DFT results

Tl2MgU2Se6 (C2/m) by r2SCAN+rVV10 -> magnetic moment per atom 0.00 μB per atom
SrIrGe (P213) by DFT-r2SCAN -> ωp 3.42 eV, rms Fermi velocity ⟨v_F²⟩^(1/2) 3.75 ×10⁵ m/s, electrical resistivity times electron MFP 18.3 ×10⁻¹⁶ Ω m²
CaPdGe3 (P2/m) by DFT-r2SCAN -> L* value 75, redness (a*) 0.00, colour coordinate b* -1, CIE 1976 a,b chroma 1
Np2ZrS6 (C2/m) by r2SCAN+rVV10 -> Np 6d PDOS per atom integrated over occupied states 2.3, Np 5f PDOS per atom integrated over occupied states 3.9, VBM-referenced center of mass of the occupied Np 5f partial DOS -0.75 eV, Zr 4d PDOS per atom integrated over occupied states 2.5, S 3p PDOS per atom integrated over occupied states 4.5, VBM-referenced center of mass of the occupied S 3p partial DOS -2.24 eV